DFT results

With DFT (LDA), we obtain for the (10-11) surface of AlB2-type B2Y (slab thickness = 6.8 Å) an electron work function of 3.67 eV.
With vdW-DF, we obtain for the (101) surface of Au5Zn4Ge in P4/mmm (6.3 Å film) an electron work function of 4.47 eV.
With DFT-PBEsol, we obtain for the (11-20) surface of Mg-Co-Ga compound MgCo4Ga3 in R-3m, #166 (slab thickness = 4.0 Å) an electron work function of 4.15 eV.
With DFT (LDA), we obtain for the (010) surface of Mg2Ir3Zn3 in Amm2 (11.8 Å film) an electron work function of 4.56 eV.
Calculations on the (010) surface of copper niobium oxide Cu3Nb2O8 in P-1, #2 (slab thickness = 9.6 Å) with DFT (r2SCAN) (remark: not the ground state) yield an electron work function of 3.44 eV.
With mBEEF, we obtain for the (10-10) surface of Mg-Zn-In compound Mg6ZnIn2 in P-62m, #189 (slab thickness = 14.0 Å) an electron work function of 4.03 eV.
With rev-vdW-DF2, we obtain for the (100) surface of TaIr2Cu in I4/mmm (4.0 Å film) an electron work function of 5.37 eV.
Calculations on the (11-20) surface of CCrNNb in R3m, #160 (slab thickness = 6.1 Å) with DFT-PBEsol yield an electron work function of 4.10 eV.
With DFT (r2SCAN), we obtain for the (11-20) surface of Pd2CuIn in P3m1 (4.4 Å film) an electron work function of 4.44 eV.
With BEEF-vdW, we obtain for a (101) thin film of gadolinium cobalt boride GdCo2B2 (thickness ≈ 10 Å) an electron work function of 4.93 eV.
With DFT-PBEsol, we obtain for the (100) surface of silver nickel oxide AgNiO2 in C2/m, #12 (slab thickness = 5.2 Å) an electron work function of 5.31 eV.
With DFT-PBEsol, we obtain for the (110) surface of lanthanum rhodium phosphide LaRhP in I4_1md, #109 (slab thickness = 7.2 Å) an electron work function of 3.53 eV.